DFT results

When Al$_{3}$Ge$_{2}$PdZr$_{3}$ (space group P$\bar{6}$2m) is calculated with AM05, the enthalpy of formation is -0.73 eV/atom.
We ran HSE06 on Pb$_{3}$S$_{3}$Te$_{2}$Zn$_{2}$ (space group R3m) and found that its enthalpy of formation is -0.44 eV/atom.